When La_Hf-V_O in HfO₄Zr (space group Pc) (polar orthorhombic phase, alternating Hf/Zr (001) layers, charge state -3, O site coordinated by 2 Hf (2.04–2.13 Å) and 1 Zr (2.17 Å)) is calculated with r2SCAN (remark: such values missed their lab check, which had only other elements), the initial-state chemical shift of the zirconium 3d binding energy for one atom 2.7 Å from the centre of the defect, referenced to the perfect lattice is -1.24 eV, the initial-state chemical shift of the zirconium 3d binding energy for one atom 3.2 Å from the centre of the defect, referenced to the perfect lattice is -0.89 eV and the initial-state chemical shift of the zirconium 3d binding energy for one atom 3.3 Å from the centre of the defect, referenced to the perfect lattice is -0.95 eV.
When Hf on Zr's site next to Nb on Zr's site in monoclinic ZrO2 (space group P21/c) (charge +1) is calculated with r2SCAN (remark: such values missed their lab check, which had only other elements), the initial-state chemical shift of the zirconium 3d binding energy for one atom 3.0 Å from the centre of the defect, referenced to the perfect lattice is 0.22 eV and the initial-state chemical shift of the zirconium 3d binding energy for one atom 3.7 Å from the centre of the defect, referenced to the perfect lattice is 0.27 eV.
When F on O's site next to interstitial H in ZrSiO4 (space group I41/amd) (charge 0) is calculated with r2SCAN (remark: such values missed their lab check, which had only other elements), the initial-state chemical shift of the zirconium 3d binding energy for one atom 2.3 Å from the centre of the defect, referenced to the perfect lattice is 0.27 eV, the initial-state chemical shift of the zirconium 3d binding energy for one atom 2.5 Å from the centre of the defect, referenced to the perfect lattice is 0.14 eV, the initial-state chemical shift of the zirconium 3d binding energy for one atom 4.1 Å from the centre of the defect, referenced to the perfect lattice is -0.18 eV and the initial-state chemical shift of the zirconium 3d binding energy for one atom 4.5 Å from the centre of the defect, referenced to the perfect lattice is 0.15 eV.